## tetragonal Y2CuZn4Ga3 (P-4m2, no. 115)
SCAN results
DOS near E_F (about ±0.2 eV): 0.307 states/eV per atom

## hexagonal tin monosulfide (P6_3mc, no. 186)
mBEEF results
calculated electronic band gap: 1.35 eV
observed: SnS (orthorhombic, Pnma): band gap 1.08 eV